Simulation summary

r²SCAN run on Y2Au6Al3 intermetallic in R-3c, no. 167 finished: imaginary dielectric function ε2 (interband only) at 0.5 eV = 67, imaginary dielectric function ε2 (interband only) at 0.75 eV = 67, imaginary dielectric function ε2 (interband only) at 1 eV = 49, imaginary dielectric function ε2 (interband only) at 1.25 eV = 32, imaginary dielectric function ε2 (interband only) at 1.5 eV = 22, imaginary dielectric function ε2 (interband only) at 2 eV = 15
r²SCAN run on SrAg5Al7 in Imm2 finished: imaginary dielectric function ε2 (interband only) at 3 eV = 16, imaginary dielectric function ε2 (interband only) at 5 eV = 3.5